Task: estimate the r2SCAN-L result for CaPdPtAu4 (I-4m2).
Answer: mean density of states in a window of roughly ±0.4 eV centred on EF 0.400 states/eV per atom and energy of mixing ΔE_mix (reference states: CaPd2Au4 and CaPt2Au4, both in space group I4/mmm) -1.247 meV/atom

Task: estimate the LDA result for a Ge_B center in Ca3BPO3 (P63/mmc) (1/6 substitution).
Answer: total magnetization of the cell 1.002 Bohr magnetons and highest spin moment of any atom 0.170 Bohr magnetons